First-principles data

formula  space group  case  theory  calculated minimum vertical band gap [eV]
cubic Cs2TlBiF6  Fm-3m, #225  -  HSE06@PBE  4.114
trigonal InGa3Al2N6  P3m1, #156  +2% biaxial strain parallel to (11-20)  DFT (PBE)  0.823
BiSb3SeTe5  -  two-dimensional structure  DFT (PBE)  0.909
Sn3S2Se4  P3m1  -  HSE06@PBE  1.654